When a F_O center in alpha-quartz germania [No. 152] (M_tot = 0 μ_B at q = +1, M_tot = 1 μ_B at q = 0) is calculated with HSE06 (remark: one charge is never the lowest (negative U); such values missed their lab check), the Franck–Condon energy E_FC in final charge state +1, from the ground-state geometry of initial charge state 0 is 2.43 eV. We ran LAK on r2SCAN geometries on a Ga atom (neighbours O at 1.81, 1.87, 1.90 and 1.97 Å; H at 1.78 Å; nearest metal Ga at 2.66 Å; 1.78 Å from the defect) at an O vacancy holding one H (charge 0; as H on metal; the missing O was bonded to 3 Ga; nearest metals Ga at 1.6 Å, Ga at 1.7 Å, Ga at 2.3 Å, Ga at 3.3 Å and Ga at 3.4 Å) in amorphous gallium-zinc oxide (5:1 Ga:Zn) (remark: a learned potential made the glass; this form is never the stable one in HSE06) and found that its s contribution to the local spin moment in the PAW sphere is 0.014 electrons, its n_p↑ − n_p↓ within the atomic PAW sphere is 0.028 electrons and its d component of the site-projected spin magnetisation (PAW sphere) is 0.016 electrons. We ran ωB97X-D3(BJ) on the gas-phase silylation RuCl4 + SiHCl3 → Ru(SiCl3)Cl3 + HCl (remark: a ground state's spin is unsure) and found that its length of the reacting Ru–Cl bond in the first reactant is 2.16 Å, its MBO(Ru–Cl) for the reacting bond in the first reactant is 1.10 and its Ru partial charge in the first reactant (Hirshfeld scheme) is 0.51 e. When TiO2 (titanium dioxide) [No. 136] (rutile type, shear system (010)[001], other stress components held at zero) is calculated with r2SCAN, the true shear stress at a shear strain of 1.4% is 1.79 GPa. We ran r2SCAN+rVV10 with HSE06 band edges + a polaron self-interaction correction on a P_i center in CdMg3Te4 [No. 215] (chemically ordered alloy) (remark: a lower state may be missing; a charge may not be stable; such peaks were too low in GaN) and found that its free-to-bound emission peak (radiative electron capture, initial q = 0) is 0.90 eV. When the S_O–N_O center in ZnO (zinc oxide) (charge +2, spin 1/2, about C1 symmetry, nucleus: S with 1 N at 1.67 Å and 3 Zn at 2.33 to 2.38 Å, part of the defect, 1.67 Å from the atom with the most spin) is calculated with PBEsol on HSE06 geometries (remark: the isotropic part lacks core polarization), the isotropic ³³S hyperfine constant is 7.11 MHz and the b(³³S) [A∥ = a + 2b] is 32.2 MHz. When P42/nmc tetragonal ZrO2, K on 6.25% of cation sites, compensating O vacancies on 4.69% of O sites (fully relaxed, single Zr30K2O61 SQS) is calculated with r2SCAN+rVV10 (remark: the tetragonal cell is distorted, and is tetragonal only on average; nearer to cubic than to tetragonal), the effective number of nearest neighbors of K is 6.8, the mean bond length at K sites is 2.595 Å, the effective number of nearest neighbors of Zr is 6.6, the mean bond length at Zr sites is 2.145 Å, the effective number of nearest neighbors of O is 3.4 and the mean bond length at O sites is 2.150 Å. We ran rev-vdW-DF2 on the elementary step *SiBrI3 → *SiI3 + *Br on tetragonal-phase MoSi2(110) with mixed Mo/Si termination (remark: this method missed its lab check; the barrier may be too low, as DFT didn't follow the whole path) and found that its E_TS − E_IS, with the adsorbed reactant as initial state is 0.37 eV and its E_TS − E(gas-phase reactant) is -2.81 eV. When C2H5/Rh(100) is calculated with r2SCAN+rVV10//rev-vdW-DF2 (remark: the same calculation in rev-vdW-DF2 missed its lab check), the formation energy w.r.t. CH4(g) + H2(g) is 0.78 eV. We ran LDA on ZrO2:(Sr,Ta) in the polar Pca2₁ phase, on 6.25% and 12.5% of cation sites respectively (fully relaxed, single Zr26Ta4Sr2O64 SQS) (remark: not checked against measurements) and found that its calculated bandgap energy (counting any defect levels) is 3.5 eV. We ran a mean-field microkinetic model on optB88-vdW//rev-vdW-DF2 (worse than guessing on published processes) on thermal ALD of ZrSi2 on Si-terminated ZrSi2(021) (axes c < a < b) from ZrCpCl3, then SiH3Cl (doses: 10 Pa for 2 s then 100 Pa for 10 s, with 5 s purges) (remark: this model missed its lab check; the model has no sink for the precursor's carbon, so any that stays limits growth; saturation is unsure, as dense layers rebuild the surface; no growth of ZrSi2; that may be false, as this functional puts deposition too far uphill) and found that its net per-cycle Si growth at 200 °C is 0.00 atoms/nm², its net per-cycle Zr growth at 200 °C is 0.00 atoms/nm², its net per-cycle Si growth at 300 °C is 0.00 atoms/nm² and its net per-cycle Zr growth at 300 °C is 0.00 atoms/nm². When Mo_W in free-standing monolayer 2H-WS2 under 2% biaxial tensile strain is calculated with dielectric-dependent range-separated hybrid r2SCAN, the stable charge state at midgap Fermi level is 0.00 e and the only thermodynamically stable charge state is 0.00 e. When the gas-phase dissociation Y(OEt)3⁺ → Y(OEt)2 + OEt⁺ (rearranged) is calculated with ωB97M-V//ωB97X-D3(BJ) (remark: not checked against measurements), the dissociation energy D_0 is 2.50 eV. When gaseous MgCp(tBu) (name: (tert-butyl)(cyclopentadienyl)magnesium) is calculated with G0W0@ωB97X-D3(BJ)//ωB97X-D3(BJ), the negative of the energy of occupied level 1 relative to vacuum, counted from the highest, degenerate levels grouped is 7.9 eV. When AlF3 + PH3 → Al(PH2)F2 + HF (gas-phase protonolysis) is calculated with CCSD(T)//ωB97X-D3(BJ) (remark: the same calculation in ωB97M-V missed its lab check on activation energies; the saddle lies below the separated products), the activation enthalpy at 298 K relative to the separated reactants on the singlet surface is 96.6 kJ/mol. We ran r2SCAN+rVV10 on the band of the S-H stretch of SH bonded to Zn (mixed with the free S-H stretch of hydrogen-bonded SH2 bonded to Zn; one mode per cell) on sphalerite-type ZnS(110) with a 2:1 mix of molecular and dissociated (SH + H) H2S, totaling one molecule per surface Zn (cell area 1.2 nm²) and found that its mean bond distance of the stretching bonds is 1.345 Å, its Cartesian IFC between the bonded atoms in the bond direction is 24.9 eV/Å² and its relative weight of the specified vibration in the band is 75 %.